{"compound": "Ti2Fe", "space_group": "I4/mmm", "system": "+1% biaxial strain in the (110) plane", "method": "EAM (force field)", "remark": "doubtful: it relaxed to a cell whose proportions differ from the given one's by over 8%", "energy relative to the unstrained cell [meV/atom]": 2.294, "mean in-plane stress, positive in tension [GPa]": 2.374}